Computed values

1. ordered Cd0.5Zn0.5Se0.75Te0.25 in Pm, [001]–[010] shear strain: +6.75%: Stillinger-Weber (force field) (remark: without LO-TO splitting) highest phonon wavenumber at q = 0 (without LO–TO splitting) 306 1/cm